{"formula": "ScInN2", "sg": "P4/mmm", "case": "(110) surface, 6.8 Å film", "xc": "GGA-PBEsol", "surface energy [J/m²]": 1.1}
{"formula": "Zr₂NbN₃", "sg": "Immm, orthorhombic", "case": "(010) slab, slab thickness = 9.1 Å", "xc": "GGA-PBE", "surface energy [J/m²]": 1.3}
{"formula": "galena (PbS)", "sg": "Fm-3m", "case": "(110) surface, 10.6 Å film", "xc": "LAK", "remark": "doubtful: it includes the strain energy of another functional's geometry", "surface energy [J/m²]": 0.5}
{"formula": "TiSnTe4", "sg": "Imma", "case": "(110) surface, 5.7 Å film", "xc": "PET-OMAD-S (machine-learned potential)", "surface energy [J/m²]": 0.3}
{"formula": "MnNi₄", "sg": "I4/mmm, tetragonal", "case": "(110) slab, slab thickness = 3.4 Å", "xc": "GGA-PBEsol", "remark": "doubtful", "surface energy [J/m²]": 2.7}
{"formula": "MnP-type PdGe", "case": "(010) slab, slab thickness = 5.4 Å", "xc": "GGA-PBEsol", "surface energy [J/m²]": 1.3}
{"formula": "NaNCO", "sg": "R3m, rhombohedral", "case": "(112̄0) slab, slab thickness = 5.2 Å", "xc": "r2SCAN+rVV10", "remark": "doubtful: it includes the strain energy of another functional's geometry", "surface energy [J/m²]": 0.3}
{"formula": "TiNbO₄", "sg": "Cmmm, orthorhombic", "case": "(100) slab, slab thickness = 10.0 Å", "xc": "PET-OMat-S (machine-learned potential)", "surface energy [J/m²]": 0.8}
{"formula": "hexagonal Gd2O3", "sg": "P-3m1", "case": "(0001) surface, 11.5 Å film", "xc": "DFT-LDA", "surface energy [J/m²]": 1.0}
{"formula": "Ni₂Cu₃", "sg": "Immm, orthorhombic", "case": "(001) slab, slab thickness = 12.4 Å", "xc": "optB88-vdW", "remark": "doubtful: it includes the strain energy of another functional's geometry", "surface energy [J/m²]": 1.8}
{"formula": "Pb₂SeTe", "sg": "R3̄m, rhombohedral", "case": "(112̄0) slab, slab thickness = 9.0 Å", "xc": "r2SCAN meta-GGA", "remark": "doubtful: it includes the strain energy of another functional's geometry", "surface energy [J/m²]": 0.3}
{"formula": "ZrBeSi", "sg": "P6₃/mmc, hexagonal", "case": "(112̄0) slab, slab thickness = 3.7 Å", "xc": "GGA-PBE", "surface energy [J/m²]": 2.2}